First-principles data

ωB97X-D3(BJ) run on gaseous TaF4(OSiMe3)⁻, doublet, anion of: tetrafluoro(trimethylsiloxo)tantalum finished: q_Hirshfeld(Ta) = 0.64 e, lowest net atomic charge on F from Hirshfeld population analysis = -0.32 e, maximum Hirshfeld partial charge among the F atoms = -0.30 e, Hirshfeld charge on the trimethylsiloxo ligand = -0.42 e, Hirshfeld spin population on the Ta atom = 0.83, lowest Hirshfeld atomic spin density among the F atoms = 0.01
r²SCAN+rVV10 run on tetragonal (P42/nmc) Hf0.5Zr0.5O2 with Nd on 12.5% of the cation sites and compensating vacancies on 3.12% of the O sites, stress-free, one quasi-random Hf14Zr14Nd4O62 cell (remark: this method missed its lab check) finished: relative energy with respect to the ferroelectric Pca2_1 phase = -19.2 meV per formula unit
HSE06 on r²SCAN geometries run on amorphous indium gallium zinc oxide with an atomic ratio of In:Ga:Zn = 10:1:1, O atom (bonded to 3 In; to 3 In and 1 Zn without the defect; 3.00 Å from the defect) at an O vacancy (charge 0; the missing O was bonded to 3 In; nearest metals In at 1.3 Å, In at 1.9 Å, In at 2.5 Å, In at 3.6 Å and In at 3.6 Å) (remark: such values missed their lab check; a learned potential made the glass; includes a lasting rearrangement of the glass) finished: ¹⁷O C_Q = 4.85 MHz
r²SCAN+rVV10 run on Si(100)-(2×1) fully terminated by H–Si–Si–NH2 dimers, all oriented the same way along the row, reaction N-H* + MgCp2 → N-Mg(C5H5)* + CpH (first ligand exchange), cell area 1.18 nm² (remark: this method missed its lab check on barriers) finished: reaction barrier with respect to the adsorbed initial state = 0.83 eV, energy of the transition state with respect to the infinitely separated reactants = -0.10 eV, reverse activation energy relative to the adsorbed products = 0.33 eV, effective barrier with desorption included (largest climb from any state to a later one along the reaction path) = 0.89 eV
r²SCAN ΔSCF on r²SCAN+rVV10 geometries run on β-Si3N4(0001) with 6.0 NH2 and 6.0 NH per nm², O atom (in O2; bonded to O, and to Si of the surface; accepting an H bond from N) of reacted O3 (split into O2 (on Si) and H2NO (with NH2 from the slab, with no bond to the surface)), coverage 0.67 per nm² (remark: not checked against measurements; other products may be lower; less sure, as electrons probably drifted into a level that the hole pulls down) finished: O 1s BE shift (reference: O attached to O in O3 vapor) = -5.05 eV, O 1s final-state shift with respect to O bound to O in gas-phase O3 = -2.39 eV
binary-encounter-Bethe (BEB) theory on Hartree-Fock orbitals with an ωB97M-V threshold run on gaseous SnFCl, name: chlorofluorotin (remark: not checked against measurements) finished: electron energy E_max at peak ionization cross section = 72 eV
DFT (PBEsol) run on single Mo adatom on the W(110) surface alloy with 25 at.% Co in the outermost layer (remark: the same calculation in r2SCAN+rVV10 missed its lab check on metal adatoms; the added element's arrangement is assumed) finished: energy of adsorption from the free atom (negative for stable adsorption) = -6.514 eV
DD-RSH-CAM run on InAl7N8 [Cm, no. 8], point defect Ni_{Al}, atomically ordered alloy, substitution at the 2a Wyckoff site, 4 neighbouring N atoms, average site–N distance 1.91 Å finished: nearest-neighbour distance dNN of Ni (neighbour: N), charge +1 = 1.93 Å, magnitude of the Ni displacement from its lattice site for defect charge +1 = 0.05 Å, nearest-neighbour distance dNN of Ni (neighbour: N), charge 0 = 1.92 Å, magnitude of the Ni displacement from its lattice site for defect charge 0 = 0.00 Å, nearest-neighbour distance dNN of Ni (neighbour: N), charge -1 = 2.04 Å, magnitude of the Ni displacement from its lattice site for defect charge -1 = 0.04 Å